Simulation summary

| compound | system | functional | remark | work function Φ [eV] |
|---|---|---|---|---|
| HfSnS2Se2 | nanosheet, keeping the HfTiS2Se2 lattice | AM05 | doubtful | 5.31 |